HSE gives rhombohedral Sn4Bi2P(10-11) surface [R-3m, no. 166] (slab thickness = 3.7 Å) (remark: doubtful: it includes the strain energy of another functional's geometry) an E_surf of 0.5 J/m².

GGA-PBEsol predicts that monoclinic Co6Cu(001) surface [C2/m, no. 12] (slab thickness = 7.3 Å) has an E_surf of 3.0 J/m².

GGA-PBEsol gives the (10-10) surface of rhombohedral MgCN2 (magnesium carbodiimide) [R-3m, no. 166] (slab thickness = 5.6 Å) (remark: doubtful: the cells may differ in a second way, such as a distortion that only some of them made, so their differences needn't come from the stated change) an E_surf of 1.1 J/m².

GGA-PBEsol predicts that the (010) surface of MgZn3S4 [Cm] (9.6 Å film) has an E_surf of 0.5 J/m².

WC predicts that tetragonal RhPt2(001) surface [I41/amd, no. 141] (slab thickness = 5.8 Å) (remark: doubtful: it includes the strain energy of another functional's geometry) has an E_surf of 2.5 J/m².

GGA-PBEsol gives the (10-11) surface of BaMg2P2O8 [P-3] (12.0 Å film) an E_surf of 0.4 J/m².

HSE gives the (010) surface of Cd5Se3Te2 [R3m] (6.6 Å film) an E_surf of 0.3 J/m².

r²SCAN predicts that orthorhombic InAl2NP2(100) surface [Imm2, no. 44] (slab thickness = 3.8 Å) has an E_surf of 0.7 J/m².

HSE gives ullmannite-type IrSbSe(001) surface (slab thickness = 6.2 Å) an E_surf of 1.2 J/m².

HSE predicts that rhombohedral AgTlO2(10-10) surface [R-3m, no. 166] (slab thickness = 9.9 Å) (remark: doubtful: it includes the strain energy of another functional's geometry) has an E_surf of 1.2 J/m².

r2SCAN+D3(BJ) predicts that orthorhombic perovskite CaVO3(100) surface (slab thickness = 8.0 Å) (remark: doubtful: it includes the strain energy of another functional's geometry) has an E_surf of 1.3 J/m².

HSE gives the (010) surface of LiLa2NbO6 [P21/c] (8.6 Å film) an E_surf of 1.0 J/m².

rev-vdW-DF2 predicts that hexagonal Y3PtIn3Sn2(10-10) surface [P-62m, no. 189] (slab thickness = 13.0 Å) (remark: doubtful: it includes the strain energy of another functional's geometry) has an E_surf of 0.8 J/m².

GGA-PBEsol predicts that tetragonal Ba4PBiO(100) surface [I4mm, no. 107] (slab thickness = 12.8 Å) has an E_surf of 0.5 J/m².

r2SCAN+D3(BJ) gives the (10-10) surface of BaPdO3 [P63mc] (14.7 Å film) an E_surf of 0.7 J/m².

MS-B86bl predicts that tetragonal Ta4WRu(110) surface [P4/mmm, no. 123] (slab thickness = 6.8 Å) (remark: doubtful: it includes the strain energy of another functional's geometry) has an E_surf of 3.0 J/m².